Computed values

Task: estimate the r2SCAN+rVV10 result for HgSbP(1 1 1) surface (space group C2).
Answer: surface energy 0.4 J/m2